{"formula": "clean copper (100) surface", "case": "ordered monolayer of the carboxylic acid C7H5F9O2 (R-COOH → RCOO* + ½ H2, R = 1H,1H,2H,2H-perfluorohexyl), surface density 3.16 molecules per nm², 1 in each cell", "xc": "optB88-vdW on rev-vdW-DF2 geometries", "remark": "not checked against measurements; noisy by about 0.05 eV", "φ (uncoated substrate) [eV]": 4.87}
{"formula": "clean aluminum (111) surface", "case": "ordered monolayer of the carboxylic acid C8H8O2 (R-COOH → RCOO* + ½ H2, R = benzyl), surface density 4.15 molecules per nm², 2 in each cell", "xc": "rev-vdW-DF2", "remark": "not checked against measurements", "φ (uncoated substrate) [eV]": 4.24}
{"formula": "bare CoSi2(111), ending in a Si-Co-Si trilayer", "case": "ordered monolayer of the phosphonic acid C18H39O3P (R-PO(OH)2 → RPO3H* + ½ H2, R = octadecyl), surface density 4.1 molecules per nm², 2 in each cell", "xc": "optB88-vdW on rev-vdW-DF2 geometries", "remark": "not checked against measurements; noisy by about 0.05 eV", "φ (uncoated substrate) [eV]": 5.32}
{"formula": "bare Pt(111)", "case": "ordered monolayer of the phosphonic acid C8H19O3P (R-PO(OH)2 → RPO3H* + ½ H2, R = octyl), 5 molecules per nm², 1 per cell", "xc": "r2SCAN+rVV10 on rev-vdW-DF2 geometries", "remark": "not checked against measurements", "φ (uncoated substrate) [eV]": 5.84}
{"formula": "uncoated θ-TaN(0001) whose outermost layer is Ta", "case": "ordered monolayer of the thiol C10H5F17S (R-SH → RS* + ½ H2, R = 1H,1H,2H,2H-perfluorodecyl), surface density 3.84 molecules per nm², 2 in each cell", "xc": "rev-vdW-DF2", "remark": "not checked against measurements", "φ (uncoated substrate) [eV]": 5.29}
{"formula": "clean ruthenium (0001) surface", "case": "ordered monolayer of the carboxylic acid C7HF5O2 (R-COOH → RCOO* + ½ H2, R = pentafluorophenyl), surface density 3.17 molecules per nm², 2 in each cell", "xc": "optB88-vdW on rev-vdW-DF2 geometries", "remark": "not checked against measurements; noisy by about 0.05 eV", "φ (uncoated substrate) [eV]": 5.33}
{"formula": "unpassivated tetragonal W₂N(001) slab with the β-Mo₂N structure", "case": "ordered monolayer of the amine C12H27N (R-NH2 → RNH2*, R = dodecyl), surface density 5.46 molecules per nm², 1 in each cell", "xc": "BEEF-vdW on rev-vdW-DF2 geometries", "remark": "not checked against measurements", "φ (uncoated substrate) [eV]": 4.18}
{"formula": "clean rhodium (111) surface", "case": "ordered monolayer of the amine C10H6F17N (R-NH2 → RNH2*, R = 1H,1H,2H,2H-perfluorodecyl), surface density 2.3 molecules per nm², 1 in each cell", "xc": "optB88-vdW on rev-vdW-DF2 geometries", "remark": "not checked against measurements; noisy by about 0.05 eV", "φ (uncoated substrate) [eV]": 5.47}
{"formula": "clean iridium (111) surface", "case": "ordered monolayer of the thiol C6H6S (R-SH → RS* + ½ H2, R = phenyl), surface density 4.49 molecules per nm², 2 in each cell", "xc": "optB88-vdW on rev-vdW-DF2 geometries", "remark": "not checked against measurements; noisy by about 0.05 eV", "φ (uncoated substrate) [eV]": 5.77}
{"formula": "clean titanium (0001) surface", "case": "ordered monolayer of the amine C12H27N (R-NH2 → RNH2*, R = dodecyl), surface density 5.39 molecules per nm², 2 in each cell", "xc": "rev-vdW-DF2", "remark": "not checked against measurements; r2SCAN+rVV10's magnetism here may be an artefact", "φ (uncoated substrate) [eV]": 4.56}
{"formula": "bare NiAl(110)", "case": "ordered monolayer of the thiol C8H18S (R-SH → RS* + ½ H2, R = octyl), 4.33 molecules per nm², 1 per cell", "xc": "optB88-vdW on rev-vdW-DF2 geometries", "remark": "not checked against measurements; noisy by about 0.05 eV", "φ (uncoated substrate) [eV]": 4.91}
{"formula": "bare Au(111)", "case": "ordered monolayer of the alcohol C18H38O (R-OH → RO* + ½ H2, R = octadecyl), 4.58 molecules per nm², 1 per cell", "xc": "optB88-vdW on rev-vdW-DF2 geometries", "remark": "not checked against measurements; noisy by about 0.05 eV; without the herringbone reconstruction", "φ (uncoated substrate) [eV]": 5.48}
{"formula": "bare (110) surface of RuO₂", "case": "ordered monolayer of the amine C8H19N (R-NH2 → RNH2*, R = octyl), surface density 2.55 molecules per nm², 1 in each cell", "xc": "optB88-vdW on rev-vdW-DF2 geometries", "remark": "not checked against measurements; r2SCAN+rVV10's magnetism here may be an artefact; noisy by about 0.05 eV", "φ (uncoated substrate) [eV]": 5.75}
{"formula": "clean tantalum (110) surface", "case": "ordered monolayer of the carboxylic acid C12H24O2 (R-COOH → RCOO* + ½ H2, R = undecyl), surface density 4.35 molecules per nm², 1 in each cell", "xc": "BEEF-vdW on rev-vdW-DF2 geometries", "remark": "not checked against measurements", "φ (uncoated substrate) [eV]": 5.01}
{"formula": "uncovered β-Mo₂N (001) surface", "case": "ordered monolayer of the phosphonic acid C12H27O3P (R-PO(OH)2 → RPO3H* + ½ H2, R = dodecyl), surface density 3.69 molecules per nm², 2 in each cell", "xc": "r2SCAN+rVV10 on rev-vdW-DF2 geometries", "remark": "not checked against measurements; r2SCAN+rVV10's magnetism here may be an artefact", "φ (uncoated substrate) [eV]": 3.80}
{"formula": "clean silver (111) surface", "case": "ordered monolayer of the thiol C12H23F3S (R-SH → RS* + ½ H2, R = 12,12,12-trifluorododecyl), surface density 3.47 molecules per nm², 1 in each cell", "xc": "BEEF-vdW on rev-vdW-DF2 geometries", "remark": "not checked against measurements", "φ (uncoated substrate) [eV]": 4.68}